First-principles data

| formula | theory | shortest film–substrate distance [Å] | interface dipole [eV] |
|---|---|---|---|
| TiO2(101) [I41/amd]/trigonal SiO2(10-10) junction | r2SCAN+rVV10 | 1.63 | -2.46 |
| Im-3m Ta(100) on P21/c Ag2SiS3(001) | r2SCAN+rVV10 | 2.46 | -0.74 |